monoclinic hafnium oxide (P2_1/c), substitutional arsenic on the hafnium site, charge 0, spin 1/2, about C1 symmetry, nucleus: O with 3 Hf at 2.09 to 2.20 Å and 1 As at 2.40 Å, 2.4 Å from the atom with the most spin by r²SCAN on HSE06 geometries (remark: this charge is never the stable one) => ¹⁷O CQ -1.98 MHz, net spin within the atom's Voronoi cell 0.064 electrons
α-quartz silica, pair made of substitutional magnesium on the silicon site and hydrogen in an interstitial position, charge 0, spin 1/2, about C1 symmetry, nucleus: O with 1 Si at 1.62 Å and 1 Mg at 1.87 Å, 2.61 Å from the atom with the most spin by r²SCAN on HSE06 geometries => ¹⁷O CQ -6.68 MHz, net spin within the atom's Voronoi cell 0.439 electrons
α-Al2O3 (R-3c), Mg on Al's site, charge +1, spin 1, about C1 symmetry, nucleus: O with 3 Al at 1.86 to 2.04 Å, 6.18 Å from the atom with the most spin by r²SCAN on HSE06 geometries => ¹⁷O CQ -9.20 MHz, net spin within the atom's Voronoi cell 0.549 electrons